Simulation summary

Calculations on an In atom (bonded to 5 O; 2.63 Å from the defect) at an O vacancy (charge +2; the missing O was bonded to 1 In, 1 Ga and 2 Zn; nearest metals Zn at 1.9 Å, Ga at 2.4 Å, Zn at 2.5 Å, In at 2.6 Å and Ga at 3.4 Å) in glassy InGaZnO4 with HSE06 on r2SCAN geometries (remark: such values missed their lab check, which had only other elements; a learned potential made the glass; includes a lasting rearrangement of the glass) yield a ¹¹⁵In NQCC (C_Q) of -402 MHz.

Calculations on an In atom (neighbours O at 2.07, 2.11, 2.12, 2.16 and 2.16 Å; nearest metal Zn at 2.99 Å; 2.58 Å from the defect) at interstitial H (charge +1; as a hydroxyl; nearest metals Zn at 2.5 Å, Zn at 2.6 Å, In at 2.6 Å, In at 2.6 Å and Zn at 2.8 Å) in indium zinc oxide (amorphous, 1 In per 2 Zn) with LAK on r2SCAN geometries (remark: such values missed their lab check, which had only other elements; a learned potential made the glass) yield a ¹¹⁵In NQCC (C_Q) of 285 MHz and a quadrupolar asymmetry parameter η_Q of 0.20.

With LAK on r2SCAN geometries, we obtain for an In atom (bonded to 4 O at 2.03 to 2.15 Å) in amorphous In-Ga-Zn-O (In:Ga:Zn = 4:2:3) (defect-free, quenched sample 6) (remark: such values missed their lab check, which had only other elements; a learned potential made the glass) a ¹¹⁵In NQCC (C_Q) of -221 MHz.

With HSE06 on r2SCAN geometries, we obtain for an In atom (bonded to 6 O; 2.82 Å from the defect) at interstitial H (charge +1; as a hydroxyl; nearest metals Ga at 2.4 Å, In at 2.6 Å, In at 2.7 Å, In at 2.8 Å and In at 3.1 Å) in amorphous In-Ga-Zn oxide (In:Ga:Zn = 2:1:3) (remark: such values missed their lab check, which had only other elements; a learned potential made the glass) a ¹¹⁵In NQCC (C_Q) of 182 MHz.

With HSE06 on r2SCAN geometries, we obtain for an In atom (bonded to 6 O at 2.09 to 2.58 Å) in amorphous In-Ga-Zn-O (In:Ga:Zn = 2:1:1) (defect-free, quenched sample 7) (remark: such values missed their lab check, which had only other elements; a learned potential made the glass) a ¹¹⁵In NQCC (C_Q) of 149 MHz.

Calculations on an In atom (bonded to 5 O at 2.05 to 2.33 Å) in amorphous In-Ga-Zn-O (In:Ga:Zn = 10:1:1) (defect-free, quenched sample 2) with r²SCAN (remark: such values missed their lab check, which had only other elements; a learned potential made the glass) yield a ¹¹⁵In NQCC (C_Q) of -159 MHz and a quadrupolar asymmetry parameter η_Q of 0.82.

With LAK on r2SCAN geometries, we obtain for an In atom (with a share of the trapped electrons; neighbours O at 2.13, 2.17, 2.39 and 2.42 Å; nearest metal Zn at 2.63 Å; 2.0 Å from the defect) at an O vacancy (charge 0; the missing O was bonded to 3 In and 1 Zn; nearest metals Zn at 1.5 Å, In at 2.0 Å, In at 2.4 Å, In at 2.7 Å and In at 3.4 Å) in amorphous In-Ga-Zn-O (In:Ga:Zn = 3:1:2) (remark: such values missed their lab check, which had only other elements; a learned potential made the glass; includes a lasting rearrangement of the glass) a ¹¹⁵In NQCC (C_Q) of -358 MHz and a quadrupolar asymmetry parameter η_Q of 0.52.

With LAK on r2SCAN geometries, we obtain for an In atom (with a share of the trapped electrons; neighbours O at 2.09, 2.12 and 2.15 Å; nearest metal Zn at 2.65 Å; 2.56 Å from the defect) at interstitial H (charge -1; as a hydroxyl; nearest metals In at 2.5 Å, In at 2.6 Å, Zn at 2.6 Å, Zn at 2.8 Å and In at 2.9 Å) in amorphous In-Ga-Zn oxide (In:Ga:Zn = 1:1:2) (remark: such values missed their lab check, which had only other elements; a learned potential made the glass; metals trap two of the electrons, and in HSE06 such forms are almost never as stable as charge +1) a ¹¹⁵In NQCC (C_Q) of 272 MHz and a quadrupolar asymmetry parameter η_Q of 0.58.

Calculations on an In atom (bonded to 5 O at 2.08 to 2.21 Å) (the 2nd highest in coupling of 3 such) in glassy In2O3 (defect-free, quenched sample 1) with HSE06 on r2SCAN geometries (remark: such values missed their lab check, which had only other elements; a learned potential made the glass) yield a ¹¹⁵In NQCC (C_Q) of 160 MHz.

With r²SCAN, we obtain for an In atom (bonded to 5 O and 1 H; to 6 O without the defect; 2.30 Å from the defect) at an O vacancy holding one H (charge +1; as H on metal; the missing O was bonded to 4 In; nearest metals In at 2.0 Å, In at 2.3 Å, In at 2.6 Å, In at 2.6 Å and In at 3.5 Å) in amorphous In-Ga-Zn oxide (In:Ga:Zn = 4:1:1) (remark: such values missed their lab check, which had only other elements; a learned potential made the glass) a ¹¹⁵In NQCC (C_Q) of 122 MHz and a quadrupolar asymmetry parameter η_Q of 0.42.

Calculations on an In atom (bonded to 6 O; to 5 O without the defect; 2.63 Å from the defect) at interstitial H (charge +1; as a hydroxyl; nearest metals Ga at 2.4 Å, In at 2.6 Å, In at 2.7 Å, In at 3.0 Å and Ga at 3.3 Å) in amorphous In-Ga-Zn-O (In:Ga:Zn = 2:2:1) with LAK on r2SCAN geometries (remark: such values missed their lab check, which had only other elements; a learned potential made the glass; includes a lasting rearrangement of the glass) yield a ¹¹⁵In NQCC (C_Q) of 244 MHz.

With r²SCAN, we obtain for an In atom (bonded to 5 O at 2.09 to 2.48 Å) in amorphous In-Ga-Zn-O (In:Ga:Zn = 5:1:6) (defect-free, quenched sample 4) (remark: such values missed their lab check, which had only other elements; a learned potential made the glass) a ¹¹⁵In NQCC (C_Q) of 200 MHz and a quadrupolar asymmetry parameter η_Q of 0.72.